[hybrid DFT (HSE06)] SnGeSTe in Pm, neutral S-on-Te antisite, 32-atom cell: theoretical maximum gap around the Fermi energy = 0.269 eV, theoretical gap between the highest occupied and lowest unoccupied levels = 0.269 eV
[hybrid DFT (HSE06)] SnIrY in Pnma, (001) face, 8.0 Å slab: theoretical band gap E_g = 0.00 eV
[optB88-vdW] PbCuLuSe₃ in Cmcm, hafnium on the lutetium site, on 1 of 6 sublattice sites: theoretical maximum gap around the Fermi energy = 0.776 eV, theoretical gap between the highest occupied and lowest unoccupied levels = 0.000 eV
[LAK] V₂Hf₂SiGe in Cmcm: density of states within about 0.4 eV of the Fermi energy = 0.487 states/eV per atom
[MACE-MPA-0 (machine-learned potential)] Al₇P₅As₂ in Cm, indium on the aluminum site (site 6 of 7), on 1 of 21 sublattice sites: energy of substitution = 0.91 eV
[r2SCAN+D3(BJ)] HfTi2SiO8 in Cmm2: electron band mass = 1.42 mₑ
[DFT (r2SCAN)] L21 SnPd₂Hf, (110) face, 11.5 Å slab: average nearest-neighbor distance = 2.787 Å, extent of the slab's atomic coordinates along the surface normal = 9.488 Å, separation of the closest pair of atoms = 2.746 Å
[DFT-PBEsol] CoCaS₂O₈ in C2/m: highest spin magnetic moment among all atomic sites = 2.543 μB
[DFT (r2SCAN)] AlFe₂Ge in P4/mmm, ruthenium on the iron site, on 1 of 16 sublattice sites (remark: doubtful: the cells may be in different spin or electronic states, so their differences needn't come from the stated change): a = 4.055 Å, c-axis lattice parameter = 2.900 Å, average distance from the dopant site to its 8 nearest neighbors = 2.526 Å, relative change in volume per atom = 4.824 %
[HISS] GdCsSe₂ in R3̄m: theoretical band gap E_g = 2.75 eV
[DFT (r2SCAN)] TaIrRh in P63/mmc, (10-10) surface, 3.8 Å film: E_vac − E_F = 4.20 eV
[DFT-PBEsol] Pd₂Mg₄Ca in P4₂/mnm, (001) face, 8.8 Å slab: γ_surf = 0.98 J/m^2
[hybrid DFT (HSE06)] Ga₂In₃Sc₃N₈ in P2/m, tin on the gallium site (site 2 of 2), on 1 of 4 sublattice sites (remark: doubtful: the cell isn't fully relaxed): theoretical maximum gap around the Fermi energy = 1.723 eV, theoretical gap between the highest occupied and lowest unoccupied levels = 0.000 eV
[PET-OMat-S (machine-learned potential)] Ga3Al4P2As5 in I-4m2, Si substituting for Al (next to 2 As and 2 P), 1 in 8: energy of substitution = 1.44 eV
[optB88-vdW] Pb3SnS4 in P-1, neutral S-on-Sn antisite, 32-atom cell, from the pure elements (remark: doubtful: it includes the strain energy of another functional's geometry): defect formation energy = 2.27 eV
[MACE-MPA-0 (machine-learned potential)] CuPdV₂ in P4/mmm, neutral copper vacancy, 32-atom supercell, elemental reference states: defect formation energy = 1.51 eV